| Compound | Case | Functional | Remark | IR band intensity per simulation cell (electric field along the surface normal) [km/mol] |
|---|---|---|---|---|
| (101)-oriented alpha-cristobalite SiO<sub>2</sub> with 4.9 Q3 Si-OH surface sites per nm² | band of the rock of CH3 bonded to Si (the highest in wavenumber of 3 such; 3 modes per cell) at the reacting site before the step O-SiMe3* + SiH2Cl2 → O-SiH2Cl* + SiMe3Cl (earlier: SiMe3(NMe2) binds at O-H and loses NMe2 as HNMe2), in-plane cell area of 1.6 nm² | rev-vdW-DF2 | not checked against measurements | 35 |